Formula; Symmetry; Case; Functional; Remark; Result
arsenic dioxide (AsO2); -; Se_O defect (site 1 of 3) in a sheet, 1 in every 16 substituted; HSE06; doubtful; conduction band minimum below the vacuum level 3.79 eV
VCo3Se4; P-43m; As substituting for Se, 25% As; HSE06; -; theoretical HOMO-LUMO gap 0.000 eV
lanthanum copper selenide (LaCuSe2); P21/c, no. 14; Sb_Se defect (3-fold site), 1 in every 16 substituted; PBEsol; -; substitutional energy 1.96 eV
NaIrS2; P-3m1; (11-20) surface, 9.1 Å film; HISS; -; theoretical energy band gap 1.65 eV
InGa2BAs4; R3m, no. 160; (11-20) facet, 7.8 Å thick; r2SCAN; -; conduction band minimum below the vacuum level 4.01 eV
tantalum vanadium tungsten silicide (TaVWSi6); Fmm2, no. 42; (010) facet, 15.8 Å thick; HSE06; -; work function 4.26 eV
Sr-Pt-Zn compound SrPtZn; P-62m, no. 189; (10-10) facet, 6.3 Å thick; PBEsol; -; DOS within ~0.2 eV of EF 0.331 states/eV per atom
strontium calcium magnesium phosphide (SrCaMgP2); Cmc21, no. 36; -; r2SCAN; -; average volume per atom 24.9 Å^3/atom